Calculated properties

DFT-PBE run on Li3PS4 [I-42m], (100) surface, 14.0 Å film finished: E_surf = 0.44 J/m^2
PET-MAD-S 1.6 (machine-learned potential) run on Cd2PI [P3m1], (11-20) surface, 10.9 Å film finished: E_surf = 0.28 J/m^2
DFT-r2SCAN run on B2NP [P3m1], (11-20) surface, 7.2 Å film (remark: doubtful: it includes the strain energy of another functional's geometry) finished: E_surf = -0.01 J/m^2
BLYP run on O3-type sodium chromium disulfide (11-20) surface [#166], 3.5 Å thick film (remark: doubtful: it includes the strain energy of another functional's geometry) finished: E_surf = 0.36 J/m^2
DFT-PBE run on CuSn4 (110) surface [#68], 8.3 Å thick film (remark: doubtful: it includes the strain energy of another functional's geometry) finished: E_surf = 0.38 J/m^2
DFT-r2SCAN run on CaCl2 (calcium chloride) [#225], (111) facet, 7.6 Å thick film finished: E_surf = 0.21 J/m^2
r2SCAN+D4 run on InGaAlN3 (100) surface [#4], 9.8 Å thick film (remark: doubtful: it includes the strain energy of another functional's geometry) finished: E_surf = 2.22 J/m^2
DFT-PBE run on orthorhombic nickel germanide (100) surface [#62], 5.4 Å thick film finished: E_surf = 1.53 J/m^2
DFT-r2SCAN run on AlB2-type HfB2 [P6/mmm], (11-20) surface, 7.8 Å film finished: E_surf = 3.76 J/m^2
PET-OMat-S (machine-learned potential) run on ordered In0.5Al0.5P0.5Sb0.5 (11-20) surface [#156], 6.4 Å thick film finished: E_surf = 0.32 J/m^2
PBE+D3 run on BGaAlP3 (010) surface [#44], 7.2 Å thick film (remark: doubtful: it includes the strain energy of another functional's geometry) finished: E_surf = 1.03 J/m^2
DFT-PBEsol run on ordered In0.5Ga0.5N (11-20) surface [#156], 5.0 Å thick film finished: E_surf = 1.51 J/m^2
MACE-MPA-0+D3(BJ) (machine-learned potential) run on BaZrO3 (barium zirconate) [#140], (100) facet, 11.9 Å thick film finished: E_surf = 1.35 J/m^2
DFT (LDA) run on Ge4Si3C (11-20) surface [#156], 3.7 Å thick film (remark: doubtful: it includes the strain energy of another functional's geometry) finished: E_surf = 0.68 J/m^2
DFT (LDA) run on NiCu2 (111) surface [#225], 19.0 Å thick film (remark: doubtful: it includes the strain energy of another functional's geometry) finished: E_surf = 1.32 J/m^2
DFT-PBE run on ScAlO3 (scandium aluminate) [#148], (11-20) facet, 10.0 Å thick film (remark: doubtful: it includes the strain energy of another functional's geometry) finished: E_surf = 1.51 J/m^2
PET-OMat-S (machine-learned potential) run on CoNiCu [P3m1], (11-20) surface, 4.9 Å film finished: E_surf = 2.18 J/m^2
DFT-PBE run on InTe (indium monotelluride) [#225], (001) facet, 9.4 Å thick film finished: E_surf = 0.19 J/m^2
PBE+D3(BJ) run on ordered AlP0.75As0.25 (010) surface [#8], 9.8 Å thick film (remark: doubtful: it includes the strain energy of another functional's geometry) finished: E_surf = 1.10 J/m^2
DFT-PBE run on zinc-blende GaN [F-43m], (110) surface, 8.0 Å film finished: E_surf = 1.71 J/m^2
DFT-PBEsol run on arsenopyrite iron arsenic sulfide (100) surface, 5.2 Å thick film (remark: doubtful: it includes the strain energy of another functional's geometry) finished: E_surf = 1.59 J/m^2
DFT-PBEsol run on Na2CdSnS4 (001) surface [#121], 16.4 Å thick film finished: E_surf = 0.77 J/m^2
PET-MAD-S 1.6 (machine-learned potential) run on CdZnTe2 [R3m], (11-20) surface, 4.4 Å film finished: E_surf = 0.25 J/m^2
PBEsol+SOC run on In [P63/mmc], (0001) surface, 13.6 Å film (remark: doubtful: it includes the strain energy of another functional's geometry) finished: E_surf = 0.45 J/m^2; vs experimental value: In (I4/mmm): mean surface energy = 0.63 J/m² (generally measured just below the melting point)
DFT-PBE run on ilmenite sodium niobate (10-11) surface, 4.4 Å thick film (remark: doubtful: it includes the strain energy of another functional's geometry) finished: E_surf = 0.64 J/m^2
PW91 run on Fe2RhCo (110) surface [#123], 8.2 Å thick film (remark: doubtful: it includes the strain energy of another functional's geometry) finished: E_surf = 2.26 J/m^2
Buckingham (force field) run on TiO2(B) [C2/m], (100) surface, 5.8 Å film (remark: doubtful: a label or description may not fit the structure that was computed) finished: E_surf = 1.75 J/m^2; vs experimental value: TiO2 (rutile, P42/mnm): mean surface energy = 2.2 J/m² (calorimetry)
DFT-PBE run on Ge2NPO (010) surface [#9], 12.4 Å thick film (remark: doubtful: it includes the strain energy of another functional's geometry) finished: E_surf = 0.82 J/m^2
DFT-PBEsol run on CsCl-type AgY (110) surface, 15.2 Å thick film finished: E_surf = 1.12 J/m^2
r2SCAN+rVV10 run on ordered Ga0.25Al0.75As0.25Sb0.75 (11-20) surface [#160], 8.6 Å thick film (remark: doubtful: it includes the strain energy of another functional's geometry) finished: E_surf = 0.72 J/m^2
DFT-PBEsol run on C40 TaSi2 [P6422], (0001) surface, 4.4 Å film finished: E_surf = 2.41 J/m^2
DFT-PBEsol run on Rh2SiGe [Pmc21], (010) surface, 12.9 Å film finished: E_surf = 2.42 J/m^2